Simulation summary

At the GGA-PBEsol level, Ca2MgH6 (space group P-3m1) shows a heat of formation of -0.46 eV/atom.
At the MVS level, YBS3 (space group C2/m) shows a theoretical min. direct gap of 2.393 eV.
According to HSE, SrMg$_2$Sb$_2$O$_8$ (space group R$\bar{3}$) has a theoretical min. direct gap of 3.836 eV and a hole effective mass m$_h$* harmonically averaged over directions of 2.614 mₑ.
At the GGA-PBEsol level, KMgAgTe2 (space group I-4m2) shows a hole effective mass m$_h$* harmonically averaged over directions of 0.742 mₑ, a modulus of rigidity (Hill average) of 8.89 GPa, a Young's modulus (Voigt–Reuss–Hill average) of 23.73 GPa, a second-order elastic constant C$_{11}$ of 54.50 GPa and a second-order elastic constant C$_{12}$ of 8.66 GPa.
At the vdW-DF3-opt1 level, TiMnRhPb (space group F$\bar{4}$3m) shows a wavenumber of the lowest-lying optical phonon at the Brillouin zone centre (negative if imaginary) of 178.9 cm^-1.
At the PET-OMat-S (machine-learned potential) level, GePb$_2$SiC$_3$Sn (space group P1) shows a modulus of rigidity (Hill average) of 54.91 GPa, a Young's modulus (Voigt–Reuss–Hill average) of 135.6 GPa, a maximum phonon frequency at Γ (simulation cell) of 695.9 cm^-1, a ΔH$_{mix}$ relative to GeSi$_3$C$_3$Sn (Cm) and GePb$_3$C$_3$Sn (Cm) of -4.922 meV/atom, a Poisson's ratio from the Hill-averaged bulk and shear moduli of 0.235 and a longitudinal wave speed c$_L$ in a polycrystal of 4.603 km s⁻¹.
According to GGA-PBEsol, Ca$_2$SSe (space group P4/mmm) ((001) biaxial strain, ε = +1.5%) has a volume of 24.4 Å^3/atom.
At the HSE level, NaBiSeTe (space group R3m) shows a conduction-band effective mass of 0.17 mₑ.
At the HSE level, WSiGe (space group P3$_2$12) shows a theoretical min. direct gap of 0.901 eV, a hole effective mass m$_h$* harmonically averaged over directions of 0.451 mₑ, a modulus of rigidity (Hill average) of 143.6 GPa, a Young's modulus (Voigt–Reuss–Hill average) of 354.2 GPa, a second-order elastic constant C$_{11}$ of 408.8 GPa and a second-order elastic constant C$_{12}$ of 81.21 GPa.
According to HSE, Ti$_2$Ta$_3$VC$_4$ (space group C2) has a heat of formation of -0.77 eV/atom.
At the DSH level, In3AlS6 (space group Cm) shows a theoretical min. direct gap of 2.257 eV.
According to LDA, Mg$_4$P$_2$O (space group I4/mmm) has a theoretical energy gap of 1.41 eV.
According to PET-OMAD-S (machine-learned potential), CaAl$_2$P$_2$ (space group R$\bar{3}$m) has a volume of 20.9 Å^3/atom.
According to rVV10, LaFClI (space group R3m) (-1.5% biaxial strain in the (0001) plane) (remark: without LO-TO splitting) has a highest phonon wavenumber at q = 0 (without LO–TO splitting) of 324 cm^-1.
According to AM05, Pb3S2Br2 (space group C2/m) has a conduction-band effective mass of 0.31 mₑ.
According to PBEsol on HSE06 bands + SOC, delafossite AgAlO2 (space group R-3m) (-0.75% biaxial strain in the (10-10) plane) has an isotropically averaged electron mobility μ$_e$ at 300 K of 95.12 cm2/V·s, an average in-plane electron mobility at 300 K (strain plane) of 113.9 cm2/V·s and an electron mobility μ$_⊥$ (perpendicular to the strained plane, T = 300 K) of 57.58 cm2/V·s.
According to SCAN+rVV10, WMo2S5Te (space group Cm) has a theoretical energy gap of 1.04 eV.
At the LDA+U level, cuprous aluminum tetrabromide (space group I$\bar{4}$) shows a bulk elastic modulus of 17 GPa.
At the AM05 level, SrNb2Au2 (space group I4/mmm) shows a volume of 21.4 Å^3/atom.
According to r²SCAN+rVV10, Hg$_2$Br$_3$I (space group Cm) has a volume of 33.8 Å^3/atom.
At the GGA-PBEsol level, Zn$_2$AsN$_3$ (space group Cmc2$_1$) shows a wavenumber of the lowest-lying optical phonon at the Brillouin zone centre (negative if imaginary) of 118.4 cm^-1, a relative permittivity ε$_r$ (electronic contribution, averaged over directions) of 6.409 and a direction-averaged n(0) of 2.531.
According to HSE, NbTi$_2$RuN$_4$ (space group P3m1) has an electronic density of states near the Fermi level (within about 0.2 eV) of 0.364 states/eV per atom.
According to HSE, FrBrCl (space group C2/m) (at 2 GPa) has a theoretical energy gap of 3.22 eV.
At the rVV10 level, Zr2TiTe6 (space group R-3) (remark: without LO-TO splitting) shows a highest phonon wavenumber at q = 0 (without LO–TO splitting) of 218 cm^-1.
According to PBEsol+DMFT, Sc$_2$TiN$_3$ (space group I4/mmm) has a largest screened d-shell local moment in the paramagnetic phase of 0.071 μ_B, a largest instantaneous d-shell magnetic moment of 1.376 μ_B and a ratio of the quasiparticle effective mass to the band mass of 1.112.
At the r²SCAN level, BaCa2Pb3S6 (space group C2/m) (remark: without LO-TO splitting) shows a highest phonon wavenumber at q = 0 (without LO–TO splitting) of 255 cm^-1.
At the HSE level, PtAl$_7$ (space group P$\bar{1}$) (remark: doubtful: it includes the strain energy of another functional's geometry) shows a heat of formation of -0.29 eV/atom.
At the HSE level, MgCdSTe (space group P3m1) (-0.5% [0001] uniaxial strain) shows a theoretical min. direct gap of 1.567 eV, an energy relative to the unstrained structure of 0.134 meV/atom and a tension-positive uniaxial stress of -0.289 GPa.
According to LDA, Hg$_2$Mg$_2$Se$_3$Te (space group P$\bar{4}$m2) (remark: without LO-TO splitting) has a highest phonon wavenumber at q = 0 (without LO–TO splitting) of 292 cm^-1.
According to r²SCAN, BaCu$_2$TiS$_3$Se (space group P1) has a volume of 23.5 Å^3/atom.
According to MS-B86bl, YGaGe$_2$ (space group P4/mmm) has a volume of 19.5 Å^3/atom.
At the r²SCAN level, Co$_2$HfSi$_2$ (space group I4/mmm) shows an electronic density of states near the Fermi level (within about 0.2 eV) of 0.412 states/eV per atom.